Computed values

| formula | symmetry | system | functional | result |
|---|---|---|---|---|
| Bi2Si3O9 | P63/m | -1.2% uniaxial strain along [1-100] | r2SCAN | conduction-band effective mass 0.84 m_0 |
| Ca2LaYAl4Si4 | C2/m | - | PBEsol | formation energy from the elements -0.50 eV/atom |